Formula	Space group	Theory	Volume per atom [A^3/atom]
Y2ScInN4	I-4m2	LAK	13.8